Compound & System & Functional & Remark & log10(equilibrium coverage) of the molecularly adsorbed species at 250 °C, as a fraction of sites and with reactions neglected \\
\hline
SiOCH model surface of methylated a-SiO2 (2.8 Si-CH3/nm², 1.4 OH/nm²) & bis(hexafluoroacetylacetonato)copper adsorbed, 2.90 nm² cell, gas at 10 Pa & transition-state theory on ωB97M-V//r2SCAN+rVV10 & not checked against measurements; one patch of a glass that a learned potential made; the slab may have a lower form & -3.0 \\
TiN(100) (clean surface) & Mo(CO)6 adsorbed on a full inhibitor layer of butylphosphonic acid (bound by BuPO3H2 → PC4H10O3* + ½ H2; 5.6 per nm²), 1.78 nm² cell, gas at 10 Pa & transition-state theory on rev-vdW-DF2//r2SCAN+rVV10 & not checked against measurements; with estimated vibrations & -11.1 \\